Simulation summary

Within PBEsol, the coincidence interface of B20 CoSi(001) with O-terminated α-quartz SiO2(0001) (matched at 8:7 surface cells, rotated by 0°, SiO2 strained by 2.9% and 1.8%) (remark: the same calculation in r2SCAN missed its lab check; an idealized interface; a lower structure may exist; the partner has distorted; the bare oxygen-rich face may have a lower form; the interface was relaxed in a higher electronic state; its electronic or magnetic state is unsure) is found to have a Wad of 4.23 J m⁻² and a work of separation for a clean split at the interface, with no atoms transferred between the faces of 4.86 J m⁻².
Within r2SCAN-D4//ωB97X-D3(BJ), the reaction COCl2(g) → CCl2(g) + O(g) (remark: not checked against measurements) is found to have a bond dissociation energy (BDE) at 0 K of 7.32 eV.
Within r2SCAN ΔSCF on r2SCAN+rVV10 geometries, an N atom (in C11H24N3Zr; bonded to 2 C and Zr) of reacted ZrCp(NMe2)3 (turned into C11H24N3Zr (with H from the slab, on Ga and O)) on amorphous InGaZnO4 with 6.9 OH groups/nm² (at a coverage of 0.86/nm²) (remark: not checked against measurements; one small patch, and a learned potential made the glass; the surface is metastable, as it has a lower form; other products may be lower) is found to have a nitrogen 1s binding energy minus that of nitrogen bonded to 2 carbon atoms and one zirconium atom in gaseous ZrCp(NMe2)3 of 0.51 eV, an initial-state part of the N 1s shift (relative to N bonded to 2 C and Zr in gaseous ZrCp(NMe2)3) of 1.38 eV and a final-state (screening) part of the N 1s shift (relative to N bonded to 2 C and Zr in gaseous ZrCp(NMe2)3) of -0.87 eV.
the gas-phase reaction MoO2Br2 + SiH3NHSiH3 → MoO(N(SiH3)2)(OH)Br2 (second reactant: a molecular model of an imide bridge; surface modeled: silicon nitride) was studied in CCSD(T)//ωB97X-D3(BJ) (remark: not checked against measurements; its basis overbinds saddles with such heavy atoms, so the barrier is probably too low), where its enthalpy of the singlet transition state relative to the separated reactants at 298 K equals 100.2 kJ mol⁻¹.
Within r2SCAN+rVV10, P42/nmc tetragonal Hf0.5Zr0.5O2, Nd on 12.5% of cation sites, compensating O vacancies on 3.12% of O sites (fully relaxed Hf14Zr14Nd4O62 supercell, one special quasi-random structure) (remark: not checked against measurements; 4f levels left out) is found to have a computed band-gap energy (counting any defect levels) of 4.44 eV.
Pt(MeCp) adsorbed on Pt(111) was studied in rev-vdW-DF2, where its sum of net atomic Bader charges over the adsorbate equals 0.44 e, its ΔΦ (after minus before adsorption) at one adsorbate per 1.29 nm² equals -1.45 eV and its highest harmonic wavenumber of the adsorbate equals 3161 1/cm.
Hf on Si's site next to a vacancy of O in alpha-quartz SiO2 in P3221 (net spin 0 μB at charge 0 and 1 μB at charge -1) was studied in r2SCAN (remark: the same atoms are lower as another defect; this method missed its lab check), where its (0/-1) level relative to the valence band maximum equals 6.14 eV and its (0/-1) level's depth below the conduction band minimum equals 0.47 eV.
Within harmonic transition-state theory on rev-vdW-DF2, the reaction RhO(Me-amd)* → RhO* + Me-amd* on Rh(111) (Me-amd: N,N'-dimethylacetamidinate) (remark: this method missed its lab check on barriers) is found to have a log10 of the forward rate constant in s⁻¹ at 200 °C of 6.6, a log10 of the forward rate constant in s⁻¹ at 300 °C of 7.9, a log10 of the forward rate constant in s⁻¹ at 400 °C of 8.8 and a log₁₀(k_−1/s⁻¹), reverse step, per site with θ = 1 for each reacting adsorbate, T = 300 °C of 11.2.
Within r2SCAN-D4/SMD//B3LYP-D4, aqueous-phase Si–O bond scission in the SiO2 cluster model Si(OH)3-OSiH3 by HO2⁻ without O–O cleavage in the anion (plus 3 explicit H2O, etchant conc. 1 M, proceeding associatively) (remark: this method missed its lab check) is found to have a ΔG‡(25 °C, largest rise from reactants or any earlier minimum) of 64.0 kJ mol⁻¹ and a log10 of the per-bond transition state theory rate in s⁻¹ at 25 °C in 1 M etchant of 1.6.
the Mo/TaN/Mo sandwich with bcc (110) leads and ~15 Å of melt-quenched TaN (lowest-energy of 3 small samples, layers listed bottom to top, close-packed rows parallel) was studied in PBEsol (remark: the same calculation in r2SCAN missed its lab check; a learned potential made the glass), where its rigid W_sep at the weakest rigid cut equals 5.03 J m⁻², its relaxed W_sep, weakest rigid-cut plane equals 3.59 J m⁻², its unrelaxed Wad, lower Mo/TaN equals 5.53 J m⁻² and its unrelaxed Wad, TaN/upper Mo equals 6.17 J m⁻².
Within LDA, the polar Pca2₁ phase of ZrO2 with 3.12 cat.% Ca and compensating vacancies on 1.56% of O sites ((111) layer strained biaxially by -3%, random alloy modelled by a single Zr31CaO63 SQS, no domain walls, long axis as 1 and polarization direction as 3, fluorite taken as the nonpolar reference) (remark: not checked against measurements) is found to have a piezoelectric strain coefficient d33,f of a clamped thin film, normal to the film plane of -7.18 pm/V.
Within rev-vdW-DF2//r2SCAN+rVV10, the reaction Hf* + Cl* + CH3SH(g) → Hf(SCH3)* + HCl(g) at a top Hf atom (originally bonded to 4 O and 3 Cl) on chlorinated (-111) facet of m-HfO2 carrying 9.2 Cl per square nanometre (1.31 nm² surface cell) (remark: not checked against measurements; includes the strain of a crowded layer; may include a rearrangement of the surface) is found to have a ΔE of ligand uptake of -0.22 eV.
the gas-phase dissociative ionization e⁻ + PO2(OH) → PO2 + OH⁺ + 2 e⁻ was studied in r2SCAN-D4//ωB97X-D3(BJ) (remark: not checked against measurements), where its thermochemical threshold at 0 K equals 17.33 eV.
Within r2SCAN, fluorite-type PtGa2 (remark: not checked against measurements) is found to have a squared Drude plasma energy of 71.8 eV².
The reaction [C6H18NSi2]* + MoO2Cl2 → Cl* + [C6H18NSi2]MoO2Cl* at a full inhibitor layer of hexamethyldisilazane (bound by SiMe3(NHSiMe3) → Si2C6H18N* + ½ H2; 1.7 per nm²) on clean TiN(100) (1.78 nm² supercell, gas pressure 10 Pa) was studied in transition-state theory on r2SCAN+rVV10 (remark: not checked against measurements; a lower path may exist; from a constrained structure, not a true saddle; in the adsorbed product the ligand only bridges to the surface; its electronic state is in doubt; the top may be a constrained point on the way into the layer; with estimated vibrations), where its log10 of the reverse rate constant in s⁻¹ at 400 °C equals -4.5.
Within r2SCAN, centrosymmetric orthorhombic (Pbcn) HfO2 with Ce dopants on 6.25% of the metal sites (film constrained in plane to the (001) net of the polar phase, biaxially strained by -2%, own lowest-energy orientation, alloy modeled by one Hf30Ce2O64 SQS) (remark: not checked against measurements) is found to have a computed band-gap energy (counting any defect levels) of 2.52 eV.
a single ruthenium adatom on W(110) whose surface layer is a quarter Ag was studied in RPBE (remark: the same calculation in r2SCAN+rVV10 missed its lab check on metal adatoms; the added element's arrangement is assumed), where its adsorption energy referenced to the isolated gas-phase atom (negative if bound) equals -6.258 eV.
gaseous Si(iPr)F3 (name: trifluoro(isopropyl)silane) was studied in CCSD(T)//ωB97X-D3(BJ) (remark: not checked against measurements), where its vertical ionization potential equals 11.55 eV and its adiabatic IE equals 10.38 eV.
Within r2SCAN+rVV10, AlN(10-10), with one OH on each top Al and one H on each top N, after adsorbing 8.6 HF per nm² (0.93 nm² surface cell) (remark: a rebuilt layer, which a real surface needn't reach; the starting surface has a lower form) is found to have an average Bader charge before modification on lifted surface N bonded to 1 added H of -2.09 e, an average Bader charge after modification on lifted surface N bonded to 1 added H of -1.30 e, an average length on the unmodified surface of the back bonds to Al that stay intact, for surface N later lifted and bonded to 1 added H of 1.897 Å and a mean intact N–Al back-bond length after modification for a raised surface N atom bound to 1 added H of 2.013 Å.
the gas-phase reaction Al(EtCp)(CH3)2 → Al(EtCp)(CH3) + CH3 was studied in optB88-vdW//PBE0-D3(BJ) (remark: not checked against measurements), where its enthalpy change for the reaction at 298 K equals 303.8 kJ mol⁻¹.
Within ωB97M-V/SMD//B3LYP-D4, HF2⁻-mediated Si–O bond breaking with NH4⁺ participation in the SiO2 model compound Si(OH)F2-OSiH3 in water (1 M pre-complexed etchant, +3 explicit H2O, associative route) (remark: this method missed its lab check) is found to have a gas-phase electronic energy component of the Gibbs free energy of activation at 25 °C of 88.3 kJ mol⁻¹, a continuum solvation contribution to ΔG‡ at 25 °C of -56.2 kJ mol⁻¹, a ZPE contribution to ΔG‡ at 25 °C of 0.3 kJ mol⁻¹, a ΔH_therm contribution to ΔG‡(25 °C) of -3.3 kJ mol⁻¹ and a −TΔ‡S (25 °C) of 9.1 kJ mol⁻¹.
the gas-phase dissociative ionization e⁻ + Ni(CO)2(NCMe) → Ni(CO)2⁺ + MeCN + 2 e⁻ (NCMe: acetonitrile) was studied in B2GP-PLYP-D3(BJ)//ωB97X-D3(BJ) (remark: not checked against measurements; the double hybrid and the other functionals disagree), where its thermochemical threshold at 0 K equals 10.34 eV.
Within r2SCAN, the I1 stacking fault on (0001) in hexagonal Hf in P63/mmc, hexagonal (εxx = εyy = −2%, with x and y in the plane) (remark: rough) is found to have an expansion normal to the fault plane of 0.05 Å.
Co(CH2CHCH2)(CO)3 on the Co/Si-terminated (110) surface of CoSi2 was studied in detailed balance with unit sticking on r2SCAN+rVV10//rev-vdW-DF2 (remark: the same calculation in rev-vdW-DF2 missed its lab check on binding energies), where its log10(k_des/s⁻¹) at 200 °C equals 10.9, its log10(k_des/s⁻¹) at 300 °C equals 11.9 and its log10(k_des/s⁻¹) at 400 °C equals 12.6.
The reaction Zr* + F* + HI(g) → ZrI* + HF(g) at a top Zr atom (originally bonded to 6 F) on β-ZrF4(-111) (1.80 nm² cell) was studied in rev-vdW-DF2//r2SCAN+rVV10 (remark: not checked against measurements), where its ΔE of ligand uptake equals 0.44 eV.
Within r2SCAN-D4/SMD//B3LYP-D4 with no outer waters, the aqueous conversion of [Ru(C2H4NO2)(H2O)4]⁺ (octahedral, singlet, ligand bound by 1 amine N and 1 carboxyl O) to [Ru(C2H4NO2)(H2O)5]⁺ (octahedral, singlet, ligand bound by 1 amine N) (balanced by liquid water; ligand, in any protonation state: glycinate) (remark: not checked against measurements) is found to have a ΔG° at 25 °C of 36.1 kJ mol⁻¹.
a single oxygen vacancy near the interface between (100)-oriented orthorhombic Hf0.5Zr0.5O2 and the amorphous SiO2 beneath it (1.9 Å from interface 1 in a-SiO2, coordinated by 2 Si) was studied in HSE06 (remark: one site in one model; the defect moves or rebonds away from this site), where its spin-only total magnetic moment of the supercell, charge state +2 equals 0.00 μB and its shortest Si-Si distance across the vacancy in charge state +2 equals 4.44 Å.
gaseous Ge(vinyl) (name: vinylgermanium) was studied in ωB97M-V//ωB97X-D3(BJ) (remark: not checked against measurements), where its vertical ionization potential equals 6.90 eV, its adiabatic IE equals 6.74 eV, its vertical first electron affinity equals 0.83 eV, its adiabatic electron affinity (EA_a) equals 0.98 eV and its VDE (anion) equals 0.97 eV.
Within transition-state theory on r2SCAN+rVV10, one He atom in organosilicate glass (SiCOH) with CH3/Si = 1 (Si22C22O33H66 model) (closest guest–host pair He···H at 2.29 Å, in one cell's bottleneck centred 1.64 Å from the nearest atom of the glass without the guest) (remark: not checked against measurements; the glass is a bond-switching model; the top is approximate, as no saddle converged; uncertain by an order of magnitude or more; a real film may be far more permeable) is found to have a log₁₀ gas permeability in mol·m/(m²·s·Pa), that cell, dilute limit, 25 °C of -14.5, a log₁₀ gas permeability in mol·m/(m²·s·Pa), that cell, dilute limit, 200 °C of -13.8 and a log₁₀ gas permeability in mol·m/(m²·s·Pa), that cell, dilute limit, 400 °C of -13.5.
an O vacancy near the interface of an amorphous HfO2 layer on a WSe2 monolayer (5.0 Å inside amorphous HfO2 from interface 2, site coordinated by 3 Hf, Fermi level at the valence band maximum of single-layer WSe2, relative to O2 molecules) was studied in r2SCAN+rVV10 (remark: one site in one model; not checked against measurements), where its E_form(q = +1) equals 5.30 eV and its E_form(q = 0) equals 6.78 eV.
amorphous indium gallium zinc oxide (In:Ga:Zn = 1:3:2 in atomic ratio) with interstitial hydrogen (H attached to Zn (1.69 Å) and a second Zn (2.06 Å), 2.79 Å from the closest O, charge state q = -1) was studied in r2SCAN (remark: a learned potential made the glass; this method's wavenumbers just missed their lab check), where its highest harmonic vibrational frequency of H equals 1294 1/cm and its H Bader charge equals -0.49 e.
Within r2SCAN with spin–orbit coupling, tetragonal SrZn11 in I41/amd, tetragonal (r²SCAN geometry) is found to have an a-axis ρ₀λ figure of merit in the constant-mean-free-path approximation of 22.9 ×10⁻¹⁶ Ω m², a resistivity–mean free path product for transport along c, constant-λ approximation of 27.0 ×10⁻¹⁶ Ω m² and a ρλ (constant λ, from direction-averaged σ) of 24.1 ×10⁻¹⁶ Ω m².